First-principles data

formula & case & functional & remark & elastic constant C$_{44}$ [GPa] & elastic constant C$_{55}$ [GPa] & elastic constant C$_{66}$ [GPa] \\
\hline
ZrO$_2$ (polar orthorhombic, No. 29) doped with Sc and W on 6.25% and 3.12% of the cation sites respectively & σ = 0, Zr$_{29}$Sc$_2$WO$_{64}$ SQS (one configuration), monodomain, direction 1 = longest axis, direction 3 = +P defined from the fluorite structure & r²SCAN+rVV10 & not checked against measurements & 86 & 85 & 122 \\
polar orthorhombic Hf$_{0.75}$Zr$_{0.25}$O$_2$ (space group 29) with cation-site Ca at 3.12% and compensating O vacancies on 1.56% of the O sublattice & σ = 0, Hf$_{23}$Zr$_8$CaO$_{63}$ SQS (one configuration), monodomain, direction 1 = longest axis, direction 3 = +P defined from the fluorite structure & r²SCAN+rVV10 & not checked against measurements & 91 & 88 & 124 \\
polar orthorhombic Hf$_{0.75}$Zr$_{0.25}$O$_2$ (space group 29) with cation-site Ba at 6.25% and compensating O vacancies on 3.12% of the O sublattice & σ = 0, Hf$_{23}$Zr$_7$Ba$_2$O$_{62}$ SQS (one configuration), monodomain, direction 1 = longest axis, direction 3 = +P defined from the fluorite structure & PBEsol & not checked against measurements & 83 & 76 & 102 \\